Task: estimate the DD-PBE0 on HSE06 geometries result for a C_O-C_O pair in o-hafnium oxide in No. 29 (charge +1, spin 1/2, on the O site with 4 Hf at a mean 2.18 Å and the O site with 4 Hf at a mean 2.18 Å, about C1 symmetry, nucleus: Hf with 6 O at 2.02 to 2.26 Å and 1 C at 2.43 Å, 2.43 Å from the atom with the most spin) (remark: the electron may be partly the host's own).
Answer: Voronoi spin population of the atom 0.007 electrons